PBE run on Ru2CoCuAl2 (P2/m) finished: density of states within about 0.4 eV of the Fermi energy = 0.900 states/eV per atom, DOS spin polarization near E_F = -24.20 %, maximum local spin moment = 1.158 μB
r²SCAN run on rock-salt scandium monosulfide (Fm-3m), substitutional Br on the S site (Br_S), site fraction 1/16 finished: density of states within about 0.4 eV of the Fermi energy = 0.533 states/eV per atom